Formula, Symmetry, System, Method, Ionization energy [eV]
tetragonal AgI, P4/nmm, "sheet, 2 layers", DFT-HSE06, 6.20